Formula & Case & Theory & Remark & Highest harmonic vibrational wavenumber of the guest in the rigid glass [1/cm] & 2nd highest harmonic frequency from the guest-only partial Hessian [1/cm] & Rigid-host harmonic frequency ω of guest mode 3 (in descending order of frequency) [1/cm] & 4th highest harmonic frequency of the guest (host atoms fixed) [1/cm] & 5th highest harmonic frequency of the guest (host atoms fixed) [1/cm] & 6th highest harmonic frequency of the guest (host atoms fixed) [1/cm] \\
\hline
densified amorphous SiO2 & one H2 molecule, at one cell's lowest site, centred 2.76 Å from the nearest atom of the undisturbed glass, closest contact H to O 2.47 Å, at rest & r2SCAN+rVV10 & the glass is a bond-switching model & 4360 & 380 & 330 & 290 & 240 & 170 \\